DFT results

DFT (r2SCAN) run on Cu2InGa5P4S4 (I-42m) finished: formation energy = -0.57 eV per atom
r²SCAN+rVV10 run on La2Au4AgGa3 (C222) finished: density of states within about 0.4 eV of the Fermi level = 0.537 states/eV per atom
r²SCAN+rVV10 run on Mn4Fe3Ni5 (Cm), Ni-site Pd (site 5 of 5), substituted fraction x = 1/15 (remark: not the ground state) finished: density of states within about 0.4 eV of the Fermi level = 0.634 states/eV per atom, spin polarisation near the Fermi level = -53.09 %, net spin moment of the cell = 81.4 μB, largest spin moment on one atom = 3.721 μB
DFT-PBEsol run on CdSnS2 (P63mc) finished: calculated smallest direct gap = 1.343 eV
DSH run on MgH4O2Br2 (C2/m), neutral Ar interstitial, 27-atom supercell finished: calculated widest gap near the Fermi level = 7.799 eV, calculated gap between filled and empty levels = 7.799 eV
DFT (r2SCAN) run on ZnAg5Nb2S8 (C222), widely separated impurity pair finished: net spin moment of the cell = 2 μB, largest spin moment on one atom = 0.293 μB, interaction energy of the pair (negative for attraction) = 0.025 eV
DFT (LDA) run on CoO8Cl2 (R-3) (remark: doubtful: it includes the strain energy of another functional's geometry) finished: formation energy = -0.33 eV per atom
AM05 run on TiAu2Sn (P4/mmm) finished: density of states within about 0.4 eV of the Fermi level = 0.694 states/eV per atom